Calculated properties

crystal  symmetry  functional  ρ [g/cm3]  decomposition energy ΔEd (compound minus competing phases) [meV atom⁻¹]  cohesive energy (E_coh) [eV atom⁻¹]  density of states at the Fermi energy [per eV per atom]
BaNi2P4  Fddd  r2SCAN  5.17  25  4.29  0.37